Simulation summary

With r2SCAN+rVV10, we obtain for MgSnSiO5 in #58 an enthalpy of formation of -2.56 eV atom⁻¹. With DFT-r2SCAN, we obtain for Ga3AlO6 in #14 a calculated density of 5.42 g/cm^3 and a cohesion energy of 5.30 eV atom⁻¹. Calculations on In2TeS5 in P-1 with r2SCAN+rVV10 yield a calculated density of 4.48 g/cm^3, an energy above the convex hull of competing phases of 25 meV per atom and a cohesion energy of 3.36 eV atom⁻¹. With DFT-r2SCAN, we obtain for Mn2Al9 in #63 a calculated density of 3.56 g/cm^3, an energy above the convex hull of competing phases of 23 meV per atom, a cohesion energy of 3.67 eV atom⁻¹ and a density of states at the Fermi energy of 0.39 per eV per atom.